RhMn3Te8 (R-3m), sheet, 1 layer
functional: PBEsol+SOC
electronic density of states near the Fermi level (within about 0.2 eV): 0.438 states/eV per atom
max. atomic spin moment ms: 3.019 μB
maximum absolute local orbital moment: 0.066 μB

CeNi9Si2 (cerium nickel silicide) (No. 141), cobalt atom occupying a nickel lattice site (Co_Ni) (12-fold site), 1 of 18 replaced
functional: DFT-HSE06
electronic density of states near the Fermi level (within about 0.4 eV): 0.443 states/eV per atom

Tl3AsS3 (R3m), under +1.6% of biaxial strain in the (0001) plane
functional: LAK
remark: doubtful: it relaxed to a cell whose proportions differ from the given one's by over 8%
theoretical largest gap near EF: 1.626 eV
theoretical E_LUMO − E_HOMO: 1.626 eV

Ag1 O3 Te1 (No. 11)
functional: rMGGAC
theoretical largest gap near EF: 1.835 eV
theoretical E_LUMO − E_HOMO: 1.835 eV

stibnite Sb2S3 (No. 62), copper atom occupying an antimony lattice site (Cu_Sb) (5-fold site), 1 of 16 replaced
functional: r²SCAN50
remark: doubtful: the moment doesn't fit the electron count, so bands are partly filled on this k-mesh
theoretical largest gap near EF: 2.272 eV
theoretical E_LUMO − E_HOMO: 0.000 eV
total spin moment per cell: 1 μB
max. atomic spin moment ms: 0.753 μB
experiment: undoped Sb2S3 (antimonite, Pnma): band gap 1.7 eV

Hf2ZnC (hafnium zinc carbide) (No. 166), (11-20) surface plane, slab thickness = 4.9 Å
functional: r²SCAN+D3(BJ)
work function: 3.6 eV

O1 S1 U1 (No. 129)
functional: optPBE-vdW
remark: doubtful
electronic density of states near the Fermi level (within about 0.4 eV): 1.720 states/eV per atom
near-EF spin polarization: 91.20 %

ordered CdSn0.5Si0.5As2 (No. 82)
functional: DFT-r2SCAN
formation energy from the elements: -0.2 eV/atom

Hf3NbAl2C2 (hafnium niobium aluminum carbide) (No. 156)
functional: HISS
electronic density of states near the Fermi level (within about 0.2 eV): 0.230 states/eV per atom

MgSc2Pt2 intermetallic (No. 127)
functional: TM
remark: doubtful
electronic density of states near the Fermi level (within about 0.2 eV): 0.832 states/eV per atom

Bi4 Sb1 Sc1 Te9 (No. 8), 2D sheet, 1 monolayer
functional: DFT (LDA)
theoretical direct band gap: 1.231 eV

V2Pt9Ag intermetallic (No. 123), neutral vacant platinum site (Va_Pt) (site 3 of 4), 24-atom supercell
functional: DFT-r2SCAN
mean outward relaxation of the nearest neighbours around the defect: -0.060 Å
maximum change in position of a host atom: 0.100 Å

stannite Cu2ZnSnS4, lutetium atom occupying a tin lattice site (Lu_Sn), 1 of 4 replaced
functional: PET-OMAD-S (machine-learned potential)
substitution energy E_sub: -2.6 eV

ordered Cr2In0.5Al0.5C (No. 187)
functional: DFT-r2SCAN
remark: doubtful: it includes the strain energy of another functional's geometry
formation energy from the elements: 0.1 eV/atom

Y6In5Ga intermetallic (No. 12), neutral yttrium-on-indium antisite defect (Y_In) (site 2 of 3), 36-atom supercell
functional: r²SCAN+SOC
electronic density of states near the Fermi level (within about 0.4 eV): 0.654 states/eV per atom

Sc2ZnAl3 intermetallic (No. 194), (10-10) surface plane, slab thickness = 13.8 Å
functional: SG4
work function: 3.6 eV